DFT results

tetragonal In$_{5}$IrRh$_{4}$ in No. 123
functional: r2SCAN
DOS(E$_{F}$) (with SOC): 0.31 per eV per atom

Nb2Cr3B4 in P21/c
functional: r2SCAN
Bader volume averaged over Nb sites: 11.8 Å^3
Bader volume averaged over Cr sites: 9.1 Å^3
Bader volume averaged over B sites: 9.6 Å^3

rhombohedral Au$_{2}$PdMg$_{4}$Li in No. 166
functional: r2SCAN
reflectivity for light of wavelength 450 nm: 62 %
reflectivity for light of wavelength 550 nm: 57 %
reflectivity for light of wavelength 633 nm: 79 %
reflectivity for light of wavelength 650 nm: 81 %

rhombohedral ordered Zr$_{0.5}$Ti$_{0.5}$N in No. 166
functional: r2SCAN
real permittivity ε′ at 633 nm: -11
imaginary part of the dielectric function at 633 nm: 2.9

tetragonal InPt$_{2}$Sc in No. 123
functional: r2SCAN
principal EFG component V$_{zz}$ at the Sc site: 0.94 ×10²¹ V/m²
EFG asymmetry (Sc): 0.03
Sc quadrupolar coupling constant C$_{Q}$ (absolute value): 4.99 MHz
Sc NQR frequency ν$_{NQR}$ (highest line): 1.07 MHz
principal EFG component V$_{zz}$ at the In site: -6.02 ×10²¹ V/m²
EFG asymmetry (In): 0.01

orthorhombic NbLiO$_{3}$ in No. 57
functional: r2SCAN
valence-band separation E$_{v1}$ − E$_{v2}$: 0.00 eV

orthorhombic ZnPd$_{8}$Sb$_{2}$ in No. 71
functional: r2SCAN
average interband ε₂ between 800 and 2500 nm: 42

monoclinic CrGa$_{2}$InS$_{6}$ in No. 15
functional: r2SCAN
elastic stiffness constant C$_{44}$: 45.8 GPa
elastic stiffness constant C$_{55}$: 40.7 GPa
elastic stiffness constant C$_{66}$: 35.2 GPa
elastic stiffness constant C$_{15}$: 3.8 GPa
elastic stiffness constant C$_{25}$: 9.3 GPa
elastic stiffness constant C$_{35}$: -9.7 GPa

orthorhombic CoMnAs in No. 62
functional: r2SCAN
intraband plasma frequency: 1.31 eV
rms electron group velocity at E$_{F}$: 1.89 ×10⁵ m/s
ρ$_{0λ}$ product: 60.8 ×10⁻¹⁶ Ω m²
ħω_p,min: 1.20 eV
maximum plasma energy ħω_p: 1.47 eV
product of bulk resistivity and mean free path (ρ$_{0λ}$) along the optimal axis: 50.1 ×10⁻¹⁶ Ω m²

Y8ZnTe4Se3 in R-3m
functional: r2SCAN+rVV10
modulus of rigidity: 38.8 GPa
elastic modulus: 98.0 GPa
Poisson ratio (ν): 0.26
mass per unit volume: 5.95 g/cm³
B: 68.6 GPa
universal anisotropy index (5G_V/G$_{R}$ + K$_{V}$/K$_{R}$ − 6): 1.4

orthorhombic Sn$_{5}$Rh$_{6}$Ca$_{3}$ in No. 59
functional: r2SCAN
DOS at E$_{F}$: 0.34 per eV per atom

monoclinic Ga$_{2}$AuLa$_{2}$ in No. 12
functional: r2SCAN
number of electrons in occupied 4s states per Ga atom: 1.2
band center ε_4s − E$_{F}$ of occupied Ga states: -6.07 eV
number of electrons in occupied 4p states per Ga atom: 2.3
band center ε_4p − E$_{F}$ of occupied Ga states: -1.78 eV

monoclinic MoTe$_{2}$ in No. 11
functional: r2SCAN+rVV10
mean net atomic charge of Mo from Bader analysis: 0.65 e
mean net atomic charge of Te from Bader analysis: -0.32 e

tetragonal ordered ScAs$_{0.8}$P$_{0.2}$ in No. 87
functional: r2SCAN
reflectivity for light of wavelength 450 nm: 40 %
reflectivity for light of wavelength 550 nm: 42 %
reflectivity for light of wavelength 633 nm: 43 %
reflectivity for light of wavelength 650 nm: 43 %

trigonal Ag$_{2}$PtY$_{3}$ in No. 164
functional: r2SCAN
ratio of absorption cross-section to particle volume for a small sphere suspended in water at wavelengths of 400 to 700 nm: 33 μm²/μm³
ratio of absorption cross-section to particle volume for a small sphere suspended in water at wavelengths of 700 to 1350 nm: 5.9 μm²/μm³

orthorhombic RaSbO$_{2}$At in No. 63
functional: r2SCAN+rVV10
shortest Sb–O distance: 2.11 Å
shortest Ra–O distance: 2.80 Å
shortest Ra–At distance: 3.62 Å

Cs2TaSBr5 in I4mm
functional: r2SCAN+rVV10 shifted to the HSE06 gap
ordinary refractive index at 589 nm: 2.07
index of refraction for c-polarized light (589 nm): 2.17

Pd6Pt2Sb in Immm
functional: r2SCAN
partial DOS of Pd 4d states at E$_{F}$ per eV and Pd atom: 0.90
partial DOS of Pt 5d states at E$_{F}$ per eV and Pt atom: 1.38
partial DOS of Sb 5s states at E$_{F}$ per eV and Sb atom: 0.099
partial DOS of Sb 5p states at E$_{F}$ per eV and Sb atom: 0.23

C10H4ClNO2S2 in Pnma
functional: r2SCAN+rVV10
m*$_{DOS}$ (electrons): 5.5 m_e
effective density of states at the conduction band edge at 300 K: 3.2e+20 per cm³
energy separation to the next conduction band: 0.00 eV
hole eff. mass: 2.3 m_e
effective hole mass for density of states calculations: 2.1 m_e
valence-band effective DOS at 300 K: 7.8e+19 per cm³

orthorhombic Bi$_{2}$InBa$_{2}$ in No. 36
functional: r2SCAN+rVV10
principal EFG component V$_{zz}$ at the In site: 4.64 ×10²¹ V/m²
EFG asymmetry (In): 0.23
In quadrupolar coupling constant C$_{Q}$ (absolute value): 86.6 MHz
In NQR frequency ν$_{NQR}$ (highest line): 14.4 MHz

tetragonal CuNaK$_{4}$O$_{2}$Se in No. 123
functional: r2SCAN+rVV10
mean net atomic charge of K from Bader analysis: 0.77 e
mean net atomic charge of Na from Bader analysis: 0.86 e
mean net atomic charge of Cu from Bader analysis: 0.30 e
mean net atomic charge of O from Bader analysis: -1.35 e
mean net atomic charge of Se from Bader analysis: -1.53 e

Sr6FeTi3O14 in P4mm
functional: r2SCAN+U
modulus of rigidity: 89.2 GPa
elastic modulus: 223 GPa
Poisson ratio (ν): 0.25
mass per unit volume: 5.12 g/cm³
B: 150 GPa
universal anisotropy index (5G_V/G$_{R}$ + K$_{V}$/K$_{R}$ − 6): 0.04

C14H12BrNO in P-1
functional: r2SCAN+rVV10
modulus of rigidity: 5.3 GPa
elastic modulus: 14.0 GPa
Poisson ratio (ν): 0.32
mass per unit volume: 1.71 g/cm³
B: 12.0 GPa
universal anisotropy index (5G_V/G$_{R}$ + K$_{V}$/K$_{R}$ − 6): 4.6

W2NiIr9 in P4/mmm
functional: r2SCAN
modulus of rigidity: 210 GPa
elastic modulus: 525 GPa
Poisson ratio (ν): 0.25
mass per unit volume: 21 g/cm³
B: 348 GPa
universal anisotropy index (5G_V/G$_{R}$ + K$_{V}$/K$_{R}$ − 6): 0.22

rhombohedral LaNaTeS in No. 166
functional: r2SCAN+rVV10
S quadrupolar coupling constant C$_{Q}$ (absolute value): 1.20 MHz
S NQR frequency ν$_{NQR}$ (highest line): 0.600 MHz

FeNi5Pd2 in I4/mmm
functional: r2SCAN
real permittivity ε′ at 633 nm: -19
imaginary part of the dielectric function at 633 nm: 23

hexagonal Sn$_{3}$SrO$_{4}$ in No. 190
functional: r2SCAN
bulk modulus K: 44 GPa

Rb2Yb2BiP in P4mm
functional: r2SCAN+rVV10
m*$_{DOS}$ (electrons): 1.2 m_e
effective density of states at the conduction band edge at 300 K: 3.1e+19 per cm³
energy separation to the next conduction band: 0.31 eV
valence-band separation E$_{v1}$ − E$_{v2}$: 0.00 eV

tetradymite-type Hf$_{2}$PTe$_{2}$
functional: r2SCAN+rVV10
worst-axis ρ$_{0λ}$: 119 ×10⁻¹⁶ Ω m²

orthorhombic AgIrLa$_{2}$Ge$_{4}$ in No. 38
functional: r2SCAN
mean net atomic charge of La from Bader analysis: 1.57 e
mean net atomic charge of Ir from Bader analysis: -1.23 e
mean net atomic charge of Ag from Bader analysis: -0.57 e
mean net atomic charge of Ge from Bader analysis: -0.33 e

tetragonal Au$_{4}$CuSr$_{2}$Ge$_{3}$ in No. 115
functional: r2SCAN
mean net atomic charge of Sr from Bader analysis: 1.45 e
mean net atomic charge of Cu from Bader analysis: 0.12 e
mean net atomic charge of Au from Bader analysis: -0.83 e
mean net atomic charge of Ge from Bader analysis: 0.11 e

monoclinic Ga$_{2}$Pd$_{3}$Ba$_{2}$ in No. 12
functional: r2SCAN
principal EFG component V$_{zz}$ at the Ba site: -17.4 ×10²¹ V/m²
EFG asymmetry (Ba): 0.41
Ba quadrupolar coupling constant C$_{Q}$ (absolute value): 99.5 MHz
Ba NQR frequency ν$_{NQR}$ (highest line): 51.1 MHz
principal EFG component V$_{zz}$ at the Ga site: 6.73 ×10²¹ V/m²
EFG asymmetry (Ga): 0.27